At the r2SCAN+rVV10 level, an isolated slab with 6 metal-atom layers built from bulk ferroelectric Pca21 HfO₂ in the (001) orientation (polar axis: c, substitution: O → NH, number per face per cell: 2, cell area: 26 Å², face labels: by as-cut polarization) (remark: not checked against measurements; the film left that phase as it relaxed, and what it became depends on the search) shows an excess stress per face along the cell's 5.01 Å edge (positive if tensile) of -2.47 N/m, an excess stress per face perpendicular to the cell's 5.01 Å edge (positive if tensile) of 1.01 N/m and a magnitude of the shear excess stress per face along the cell's 5.01 Å edge of 4.66 N/m.